Computed values

* monoclinic magnesium tungstate: DFT-HSE06 ΔE_f -2.45 eV atom⁻¹ [experiment: formation enthalpy -345.2 kcal/mol (298 K)]
* NiMn₁₂Cl₂₆ [P3̄, #147]: r2SCAN+U ΔE_f -1.57 eV atom⁻¹